Q: What does HLE16 give for an O-on-P substitution (site 5 of 5) in ordered Ga$_{0.4}$Al$_{0.6}$P in Cm (1 in 15)?
A: The total spin magnetic moment of the cell is 1.009 μB and the largest atomic spin magnetic moment is 0.303 μB.

Task: estimate the PBEsol result for a Cu-on-Zn substitution in magnesium mercury zinc selenide (MgHgZn$_2$Se$_4$) in I$\bar{4}$2m (1 in 8) (remark: doubtful).
Answer: total spin magnetic moment of the cell 0.281 μB and largest atomic spin magnetic moment 0.082 μB

Q: What does PBEsol+SOC give for a neutral Al-site vacancy (next to 3 P and 1 Sb) in Al$_4$PAsSb$_2$ in P3m1 (32-atom cell) (remark: doubtful: the moment doesn't fit the electron count, so bands are partly filled on this k-mesh)?
A: The total spin magnetic moment of the cell is 1.132 μB, the largest atomic spin magnetic moment is 0.200 μB and the magnitude of the largest atomic orbital magnetic moment is 0.002 μB.

Task: estimate the DD-r2SCANH result for an As-on-Te substitution in Li$_8$N$_2$Te in I4$_1$md (1 in 4) (remark: doubtful).
Answer: total spin magnetic moment of the cell 1 μB

Task: estimate the r2SCAN+rVV10 result for a Nb-on-Ga substitution in TlSe-type In$_{0.5}$Ga$_{0.5}$Te (1 in 8) (remark: doubtful: the moment doesn't fit the electron count, so bands are partly filled on this k-mesh).
Answer: total spin magnetic moment of the cell 1.776 μB and largest atomic spin magnetic moment 1.361 μB

Q: What does PBEsol give for As substituting for O (next to 2 Ge and 1 Si) in GeSiO4 in Cmmm (1 in 32)?
A: The total spin magnetic moment of the cell is 1 μB and the largest atomic spin magnetic moment is 0.345 μB.

Q: What does r2SCAN give for an Ir-on-Pd substitution in SrPdPO$_5$ in C2/c (1 in 4) (remark: doubtful: two programs disagree under PBEsol)?
A: The total spin magnetic moment of the cell is 1 μB and the largest atomic spin magnetic moment is 0.274 μB.

Q: What does PBEsol give for manganese aluminum cadmium silicide (Mn$_3$Al$_8$CdSi) in P1 (close pair) (remark: doubtful: the moment doesn't fit the electron count, so bands are partly filled on this k-mesh)?
A: The total spin magnetic moment of the cell is 3.538 μB and the largest atomic spin magnetic moment is 1.281 μB.